[MACE-MPA-0 (machine-learned potential)] orthorhombic Sc4CoCu3 in No. 25: incompressibility = 76 GPa
[SevenNet-0 (machine-learned potential)] triclinic RbPH in No. 1 (remark: doubtful: it relaxed to a cell whose proportions differ from the given one's by over 8%): incompressibility = 7 GPa
[LDA+U] cubic Cs2RbCrF6 in No. 225: incompressibility = 49 GPa
[BLYP] Au2Ge in Fm-3m: incompressibility = 59 GPa
[PBEsol] orthorhombic La2AgAuIn4 in No. 38: incompressibility = 74 GPa
[PET-OMAD-S (machine-learned potential)] TiV2C2 in R-3m: incompressibility = 219 GPa
[Stillinger-Weber (force field)] rhombohedral ordered Cd0.6Hg0.4S0.2Se0.8 in No. 160: incompressibility = 54 GPa
[LDA] orthorhombic CoPt3 in No. 65: incompressibility = 289 GPa
[HSE06+D3(BJ)] tetragonal Ti2SiBiTe2 in No. 115: incompressibility = 106 GPa
[r²SCAN+rVV10] orthorhombic HfTe5 in No. 63: incompressibility = 25 GPa
[rVV10] rhombohedral ZrSn2S6 in No. 148: incompressibility = 35 GPa
[MACE-MPA-0 (machine-learned potential)] tetragonal Mn2NiGaN in No. 123: incompressibility = 140 GPa
[r2SCAN] cubic VAu3 in No. 221: incompressibility = 131 GPa
[rev-vdW-DF2] orthorhombic BiH3 in No. 40: incompressibility = 6 GPa
[HSE06] trigonal CoCu3Sn4 in No. 164: incompressibility = 93 GPa
[PET-OMAD-S (machine-learned potential)] trigonal Ti6Sc2N in No. 164: incompressibility = 90 GPa
[r2SCAN] hexagonal Zr2FeAl3 in No. 194 (remark: not the ground state; doubtful): incompressibility = 122 GPa
[PBEsol] orthorhombic ordered In0.2Al0.8P0.8As0.2 in No. 44: incompressibility = 80 GPa
[r2SCAN] tetragonal CsFe2As2 in No. 139 (remark: doubtful): incompressibility = 50 GPa
[PET-OMat-S (machine-learned potential)] monoclinic Ca3Ga4Pb2 in No. 12: incompressibility = 38 GPa
[PET-OMat-S (machine-learned potential)] rhombohedral Ca4LiSn2 in No. 166: incompressibility = 31 GPa
[PET-OMat-S (machine-learned potential)] Mo2FePt9 in P4/mmm: incompressibility = 227 GPa
[PBEsol] MnFePtPd in Imm2, on the lattice of MnFePtNi: incompressibility = 275 GPa
[r2SCAN] monoclinic La4Al3Cd in No. 12: incompressibility = 53 GPa